DFT results

Formula & Symmetry & System & Method & Remark & Result \\
\hline
VCoNi2Si5(0 1 0) slab & Imm2 & 7.6 Å thick & DFT-PBEsol & - & surface energy 1.90 J/m² \\
VCo8 & I4/mmm & - & DFT-r2SCAN & doubtful & net magnetic moment 1.30 μB per atom \\
Li2IrBr6 & P-31m & - & PBEsol+SOC & - & net magnetic moment 0.00 μB per atom \\
FrZnAs & P6_3/mmc & In atom occupying a Zn lattice site, 1-in-8 replacement & DFT-HSE06 & - & calculated widest gap near the Fermi level 0.395 eV; calculated gap between filled and empty levels 0.000 eV \\